DFT results

1. lutetium iridium telluride Lu2Ir2Te [R-3m]: r2SCAN meta-GGA theoretical E_gap 0.00 eV
2. PdPtAuH [I4mm]: r2SCAN+rVV10 theoretical E_gap 0.00 eV
3. bismuth selenide bromide [Pmn2_1]: G0W0 with spin-orbit coupling theoretical E_gap 1.61 eV [expt.: BiSeBr (Pnma): optical gap = 1.54 eV (light polarised E perpendicular to c)]
4. LiAg2GaF6 [Fm-3m]: HSE06 hybrid DFT theoretical E_gap 4.19 eV